Simulation summary

hexagonal GaN, (Fe(Ga)–V(N)) defect complex, charge 0, spin 2, about Cs symmetry, nucleus: N with 3 Ga at 1.91 to 1.94 Å and 1 Fe at 2.02 Å, 2.02 Å from the atom with the most spin, mean of 2 alike
functional: HSE06
smallest-magnitude principal value of the ¹⁴N hyperfine tensor: 2.03 MHz
¹⁴N principal hyperfine coupling constant (middle by magnitude): 2.64 MHz
largest-magnitude principal component of the nitrogen-14 hyperfine interaction: 3.94 MHz
core contribution to A_iso(¹⁴N): -0.58 MHz

β-Si3N4, point defect Sb(N), charge -1, spin 1/2, on the N site with 3 Si at a mean 1.74 Å, about Cs symmetry, nucleus: N with 3 Si at 1.73 to 1.77 Å, 3.09 Å from the atom with the most spin
functional: HSE06
remark: this charge is never the stable one
smallest-magnitude principal value of the ¹⁴N hyperfine tensor: 24.0 MHz
¹⁴N principal hyperfine coupling constant (middle by magnitude): 24.1 MHz
largest-magnitude principal component of the nitrogen-14 hyperfine interaction: 29.4 MHz
core contribution to A_iso(¹⁴N): -1.05 MHz

wurtzite AlN [P63mc], vacancy of Al next to a vacancy of N, charge -1, spin 1/2, about Cs symmetry, nucleus: N with 4 Al at 1.85 to 1.91 Å, 1.85 Å from the atom with the most spin, mean of 2 alike, the higher in isotropic coupling's size of 2 such
functional: HSE06
smallest-magnitude principal value of the ¹⁴N hyperfine tensor: 5.64 MHz
¹⁴N principal hyperfine coupling constant (middle by magnitude): 5.68 MHz
largest-magnitude principal component of the nitrogen-14 hyperfine interaction: 11.0 MHz
core contribution to A_iso(¹⁴N): -1.55 MHz